Calculated properties

Within r²SCAN, TiV4Mn5 (space group P4/mmm) is found to have an ε2^inter(3 eV) of 22 and an ε2^inter(5 eV) of 9.7.

Within r²SCAN, Sc₂ZrGa (space group P4/mmm) is found to have an ε2^inter(3 eV) of 15 and an ε2^inter(5 eV) of 7.1.

La₂Pd₃AgZn₄ (space group P4̄m2) was studied in r²SCAN, where its ε2^inter(3 eV) equals 8.0 and its ε2^inter(5 eV) equals 4.3.

Within r²SCAN+rVV10, Ta₂NbTe₆ (space group C2/m) is found to have an ε2^inter(0.5 eV) of 39, an ε2^inter(0.75 eV) of 26, an ε2^inter(1 eV) of 15, an ε2^inter(1.25 eV) of 10, an ε2^inter(1.5 eV) of 9.9 and an ε2^inter(2 eV) of 12.

MgFe₂RuC (space group P4/mmm) was studied in r²SCAN, where its ε2^inter(0.5 eV) equals 45, its ε2^inter(0.75 eV) equals 43, its ε2^inter(1 eV) equals 39, its ε2^inter(1.25 eV) equals 29, its ε2^inter(1.5 eV) equals 20 and its ε2^inter(2 eV) equals 16.

In2Hf3S6 (space group C2/m) was studied in r²SCAN, where its ε2^inter(0.5 eV) equals 24, its ε2^inter(0.75 eV) equals 9.2, its ε2^inter(1 eV) equals 6.0, its ε2^inter(1.25 eV) equals 2.7, its ε2^inter(1.5 eV) equals 2.5 and its ε2^inter(2 eV) equals 2.2.

Within r²SCAN, BaNiSi3 (space group I4mm) is found to have an ε2^inter(3 eV) of 18 and an ε2^inter(5 eV) of 10.

Within r²SCAN, CaCu₂ (space group C2/m) is found to have an ε2^inter(0.5 eV) of 74, an ε2^inter(0.75 eV) of 39, an ε2^inter(1 eV) of 29, an ε2^inter(1.25 eV) of 17, an ε2^inter(1.5 eV) of 9.6 and an ε2^inter(2 eV) of 7.1.

LaIrBN (space group P4/nmm) was studied in r²SCAN, where its ε2^inter(3 eV) equals 12 and its ε2^inter(5 eV) equals 8.3.

Sr₂RhIr₃Ge₄ (space group P4̄m2) was studied in r²SCAN, where its ε2^inter(0.5 eV) equals 63, its ε2^inter(0.75 eV) equals 53, its ε2^inter(1 eV) equals 38, its ε2^inter(1.25 eV) equals 32, its ε2^inter(1.5 eV) equals 28 and its ε2^inter(2 eV) equals 14.

Within r²SCAN, Ti₂Si₃ (space group Fmmm) is found to have an ε2^inter(0.5 eV) of 68, an ε2^inter(0.75 eV) of 46, an ε2^inter(1 eV) of 35, an ε2^inter(1.25 eV) of 31, an ε2^inter(1.5 eV) of 29 and an ε2^inter(2 eV) of 19.

Within r²SCAN, Ca2MgPt4Sb3 (space group P-4m2) is found to have an ε2^inter(0.5 eV) of 52, an ε2^inter(0.75 eV) of 34, an ε2^inter(1 eV) of 16, an ε2^inter(1.25 eV) of 15, an ε2^inter(1.5 eV) of 16 and an ε2^inter(2 eV) of 9.3.

Pr2AuP2O (space group C2/m) was studied in r²SCAN, where its ε2^inter(0.5 eV) equals 3.8, its ε2^inter(0.75 eV) equals 8.3, its ε2^inter(1 eV) equals 4.9, its ε2^inter(1.25 eV) equals 3.9, its ε2^inter(1.5 eV) equals 6.8 and its ε2^inter(2 eV) equals 7.3.

Within r²SCAN, RuCuZn₄ (space group Cmmm) is found to have an ε2^inter(3 eV) of 11 and an ε2^inter(5 eV) of 6.3.

Pd3Pt2 (space group I4/mmm) was studied in r²SCAN, where its ε2^inter(0.5 eV) equals 86, its ε2^inter(0.75 eV) equals 59, its ε2^inter(1 eV) equals 45, its ε2^inter(1.25 eV) equals 37, its ε2^inter(1.5 eV) equals 31 and its ε2^inter(2 eV) equals 19.

Within r²SCAN, La₄Rh₂In₅ (space group P2/m) is found to have an ε2^inter(0.5 eV) of 87, an ε2^inter(0.75 eV) of 53, an ε2^inter(1 eV) of 35, an ε2^inter(1.25 eV) of 29, an ε2^inter(1.5 eV) of 24 and an ε2^inter(2 eV) of 16.